Calculated properties

Crystal  Space group  Case  expt.  Method  Remark  Result
chalcopyrite MgGeAs$_2$  -  substitutional Pt on the Mg site, 1/8 substitution  -  DFT (r2SCAN)  -  unit-cell edge length a 6.004 Å; cell length c 10.79 Å; mean dopant–neighbour distance over the 4 closest atoms 2.447 Å; relative change in volume per atom -1.404 %
4H hexagonal Ag(10$\bar{1}$1)  -  slab thickness = 6.6 Å  Ag (Fm-3m): mean surface energy = 1.14 J/m² (crystal-vapor)  r²SCAN+D3(BJ)  -  surface energy γ 1.36 J/m^2
La$_5$Ni$_2$Al  Fmmm  substitutional Fe on the Ni site, 1/8 substitution  -  DFT (LDA)  doubtful: it includes the strain energy of another functional's geometry  substitution energy E$_{sub}$ 0.92 eV
LaScTiIr2  I-4m2  (100) surface, 8.5 Å film  -  r²SCAN+D3(BJ)-ATM  -  surface energy γ 1.60 J/m^2
Zr$_2$PtSi$_2$Ge(100)  Pmn2$_1$  slab thickness = 4.0 Å  -  HSEsol  -  near-Fermi-level density of states (DOS, window half-width ≈ 0.2 eV) 0.447 states/eV per atom
BaIrGa$_6$  P4/mmm  -  -  r²SCAN+SOC  -  near-Fermi-level density of states (DOS, window half-width ≈ 0.4 eV) 0.380 states/eV per atom
V$_3$B$_2$  P4/mbm  substitutional Cd on the vanadium site (12-fold site), 1/18 substitution  -  SOGGA  doubtful: it includes the strain energy of another functional's geometry  substitution energy E$_{sub}$ 3.06 eV
ScNiAlO$_4$  Imma  neutral vacancy on the Ni sublattice, 28-atom supercell, elemental reference states  -  DFT (r2SCAN)  not the ground state  defect formation energy 3.48 eV
Fe$_2$NiGa  P4/mmm  -  -  DFT (r2SCAN)  -  formation energy from the elements -0.17 eV per atom
ordered In$_{0.875}$Al$_{0.125}$As  R3m  neutral vacancy on the As sublattice (site 7 of 8), 48-atom simulation cell  -  DFT (r2SCAN)  doubtful  net spin magnetization integrated over the cell 0.986 μB
BaHfP$_2$(11$\bar{2}$0)  R$\bar{3}$m  slab thickness = 3.9 Å  -  mTASK  -  theoretical E$_g$ (direct) 2.148 eV
RuCo$_4$Cu$_9$  P$\bar{6}$m2  -  -  DFT-PBEsol  -  formation energy from the elements 0.16 eV per atom
Sr$_3$Lu$_4$O$_9$  R3  neutral Lu-on-Sr antisite (site 1 of 3), 32-atom simulation cell  -  hybrid DFT (HSE06)  -  theoretical widest band gap in the vicinity of the Fermi level 4.337 eV; theoretical E$_{LUMO}$ − E$_{HOMO}$ 0.000 eV
K$_2$MgGeS$_4$  I$\bar{4}$2m  -  -  DFT-PBEsol  -  electron effective mass m* 0.66 mₑ
Nb$_3$V$_8$Ru  R3m  substitutional Ta on the Nb site (next to 3 Nb, 1 Ru and 12 V), doped with 11.1% tantalum  -  r²SCAN+SOC  -  near-Fermi-level density of states (DOS, window half-width ≈ 0.4 eV) 0.791 states/eV per atom
HfCoIn5  P4/mmm  neutral In vacancy (11-fold site), 28-atom cell  -  DFT (r2SCAN)  -  near-Fermi-level density of states (DOS, window half-width ≈ 0.4 eV) 0.420 states/eV per atom